Computed values

r2SCAN run on Co substituting for Al at the Σ9 (221)[1-10] symmetric tilt grain boundary in CsCl-type RuAl, one solute atom per 0.80 nm² (remark: not checked against measurements; may not be fully relaxed; the fracture surfaces are metastable) finished: change in Griffith work of interfacial separation per solute atom (Rice-Wang, negative if embrittling), solute kept at the site where cleavage finds it = 0.14 eV, solute-induced change in work of separation, without solute migration to a more stable surface site = 0.03 J m-2, solute segregation energy to the free surface of RuAl, substitutional bulk reference, no migration to another surface site after cleavage (negative favours segregation) = -0.05 eV
RPBE run on Ni at the coincidence interface of Ru(0001) with Si-terminated 3C-SiC(111), one solute atom per 0.76 nm², matched at 4:3 surface cells, rotated by 30°, SiC strained by 1.4% and 1.4% (remark: the same calculation in r2SCAN missed its lab check; an idealized interface, with no sites tried inside the SiC; includes a transfer of charge that parted faces wouldn't have) finished: solute-induced change in the work of separation per solute atom in the Rice-Wang model, solute on the SiC side after fracture (negative = embrittling) = 0.16 eV
PBEsol run on tetragonal MoSi2(110) ∥ TiN(001) coincidence interface with C on an Si site, one solute per 1.06 nm² of interface, lattice-matched at 6:12 surface cells with a 1.7° twist, mismatch strain of 2.7% and -3.8% taken up by TiN (remark: the same calculation in r2SCAN missed its lab check; an idealized interface, with no sites tried inside the TiN) finished: solute-induced change in the work of separation per solute atom in the Rice-Wang model, solute on the TiN side after fracture (negative = embrittling) = 2.10 eV
r2SCAN run on Cl substituting for Al at the (211) twin boundary in θ-CuAl2, one solute per 0.74 nm² of boundary area (remark: not checked against measurements) finished: change in Griffith work of interfacial separation per solute atom (Rice-Wang, negative if embrittling), solute kept at the site where cleavage finds it = -2.44 eV, solute-induced change in work of separation, without solute migration to a more stable surface site = -0.53 J m-2, solute segregation energy to the free surface of CuAl2, substitutional bulk reference, no migration to another surface site after cleavage (negative favours segregation) = -3.13 eV
RPBE run on Pt at the Σ5 (310)[001] symmetric tilt grain boundary in fcc Cu, one solute atom per 0.81 nm² (remark: only its sign in r2SCAN was checked against measurements) finished: Rice-Wang change in work of separation per solute atom, solute at its most stable site on either fracture surface (negative if embrittling) = 0.16 eV
r2SCAN run on interstitial N at the coincidence interface of Si-terminated NiSi2(111) with N-terminated TiN(111), one solute per 0.88 nm² of interface, lattice-matched at 7:12 surface cells with a 10.9° twist, mismatch strain of -2.8% and -2.8% taken up by TiN (remark: this method missed its lab check; an idealized interface, with no sites tried inside the TiN; the fracture surfaces are metastable; the conductor would break within itself first) finished: solute-induced change in the work of separation per solute atom in the Rice-Wang model, solute on the NiSi2 side after fracture (negative = embrittling) = -0.55 eV, ΔW_sep (solute on the NiSi2 fracture surface) = -0.10 J m-2
RPBE run on Co at the Rh/TaN coincidence phase boundary, (111) plane of Rh against the N-terminated (0001) plane of WC-type TaN, one solute per 1.00 nm² of interface, lattice-matched at 16:13 surface cells with a 13.9° twist, mismatch strain of 1.5% and 1.5% taken up by TaN (remark: the same calculation in r2SCAN missed its lab check; an idealized interface, with no sites tried inside the TaN; the fracture surfaces are metastable) finished: solute-induced change in the work of separation per solute atom in the Rice-Wang model, solute on the Rh side after fracture (negative = embrittling) = 0.12 eV
RPBE run on substitutional Cu on Sc sites at the Al3Sc(111)/TaN(0001) interface (WC-type TaN, N-terminated), one solute per 0.87 nm² of interface, lattice-matched at 1:4 surface cells with a 0° twist, mismatch strain of -1.6% and -1.6% taken up by TaN (remark: the same calculation in r2SCAN missed its lab check; an idealized interface, with no sites tried inside the TaN; the conductor would break within itself first; the fracture surfaces are metastable) finished: solute-induced change in the work of separation per solute atom in the Rice-Wang model, solute on the Al3Sc side after fracture (negative = embrittling) = 0.01 eV
RPBE run on substitutional Ti on an Si site at the coincidence interface between tetragonal WSi2(110) and Si-terminated cubic 3C-SiC(111), one solute per 0.71 nm² of interface, lattice-matched at 4:9 surface cells with a 0.2° twist, mismatch strain of -1.7% and -2.5% taken up by SiC (remark: the same calculation in r2SCAN missed its lab check; an idealized interface, with no sites tried inside the SiC) finished: solute-induced change in the work of separation per solute atom in the Rice-Wang model, solute on the WSi2 side after fracture (negative = embrittling) = 0.06 eV
PBEsol run on Co solute atom in the Σ9 (221)/[1-10] symmetric tilt GB of face-centred cubic Ir, one solute per 0.89 nm² of boundary area (remark: only its sign in r2SCAN was checked against measurements) finished: Rice-Wang change in work of separation per solute atom, solute at its most stable site on either fracture surface (negative if embrittling) = -0.22 eV
PBEsol run on Si substituting for Ru at the coincidence interface of RuAl(110) with Si-terminated 3C-SiC(111), one solute per 1.64 nm² of interface, lattice-matched at 13:20 surface cells with a 16.1° twist, mismatch strain of 0.8% and -1.3% taken up by SiC (remark: the same calculation in r2SCAN missed its lab check; an idealized interface, with no sites tried inside the SiC; includes a transfer of charge that parted faces wouldn't have) finished: solute-induced change in the work of separation per solute atom in the Rice-Wang model, solute on the SiC side after fracture (negative = embrittling) = -0.57 eV
RPBE run on Cl at the Σ9 (221)[1-10] symmetric tilt grain boundary in bcc W, one solute atom per 0.90 nm² (remark: only its sign in r2SCAN was checked against measurements) finished: Rice-Wang change in work of separation per solute atom, solute at its most stable site on either fracture surface (negative if embrittling) = -4.47 eV